Task: estimate the rev-vdW-DF2 result for the reaction Cu(acac)* → Cu* + acac* on Cu(111) (acac: acetylacetonate).
Answer: copper-oxygen distance in the activated complex (bond being broken) 2.54 Å, TS imaginary mode frequency with a frozen slab (absolute value) 50 1/cm, net atomic Bader charges summed over the adsorbate in the transition state -0.63 e and zero-point vibrational energy correction to the forward reaction barrier -0.04 eV